Compound	Space group	Method	Remark	Excess enthalpy over a mechanical mixture of P21 NaP<sub>2</sub>BiSe<sub>6</sub> and P21 AgP<sub>2</sub>BiSe<sub>6</sub> [meV/atom]
NaAgP<sub>4</sub>Bi<sub>2</sub>Se<sub>12</sub>	P1	PET-OMat-S (machine-learned potential)	doubtful: the cell and its end members may not have kept one structure	1.361